DFT results

Formula	Space group	Theory	Remark	Result
Σ39 (752)[-111] symmetric tilt grain boundary in CsCl-type NiAl	-	r2SCAN	-	nearest-neighbour Al–Al spacing (minimum) 2.60 Å; minimum Al-Ni internuclear distance 2.31 Å; nearest-neighbour Ni–Ni spacing (minimum) 2.49 Å
the Σ5 (310)[001] symmetric tilt grain boundary in θ-CuAl2	-	r2SCAN	may include another fault beside the boundary	nearest-neighbour Al–Al spacing (minimum) 2.64 Å; minimum Al-Cu internuclear distance 2.38 Å; nearest-neighbour Cu–Cu spacing (minimum) 2.35 Å
Σ41 (540)[001] symmetric tilt grain boundary in CsCl-type RuAl	-	r2SCAN	a lower structure may exist; may depend on the cell's size	nearest-neighbour Al–Al spacing (minimum) 2.71 Å; minimum Al-Ru internuclear distance 2.42 Å; nearest-neighbour Ru–Ru spacing (minimum) 2.35 Å
fcc Al Σ11[1-10](113) STGB	-	r2SCAN	-	nearest-neighbour Al–Al spacing (minimum) 2.67 Å
Al4 W1	Cm	rev-vdW-DF2	-	shortest Al-Al interatomic distance 2.635 Å; shortest aluminum-tungsten distance 2.546 Å; shortest W-W interatomic distance 3.345 Å
C15 ScAl2	Fd-3m	rev-vdW-DF2	-	shortest Al-Al interatomic distance 2.672 Å; shortest aluminum-scandium distance 3.133 Å; shortest Sc-Sc interatomic distance 3.273 Å
Σ3 (552)/(112)[1-10] ATGB in CsCl-type IrAl	-	r2SCAN	-	nearest-neighbour Al–Al spacing (minimum) 2.39 Å; minimum Al-Ir internuclear distance 2.42 Å; nearest-neighbour Ir–Ir spacing (minimum) 2.85 Å
(02-21) twin boundary in corundum Al2O3	-	r2SCAN	-	closest Al-Al contact distance 2.60 Å; shortest aluminum-oxygen distance 1.76 Å; closest O-O contact distance 2.45 Å
Σ39 (752)[-111] symmetric tilt grain boundary in CsCl-type RhAl	-	r2SCAN	-	nearest-neighbour Al–Al spacing (minimum) 2.67 Å; minimum Al-Rh internuclear distance 2.37 Å; nearest-neighbour Rh–Rh spacing (minimum) 2.74 Å
Pt2Al3	P-3m1	rev-vdW-DF2	-	shortest Al-Al interatomic distance 2.883 Å; shortest aluminum-platinum distance 2.505 Å; shortest Pt-Pt interatomic distance 3.004 Å
Σ17 (410)[001] symmetric tilt grain boundary in L12 Al3Sc	-	r2SCAN	-	nearest-neighbour Al–Al spacing (minimum) 2.55 Å; minimum Al-Sc internuclear distance 2.78 Å; nearest-neighbour Sc–Sc spacing (minimum) 3.55 Å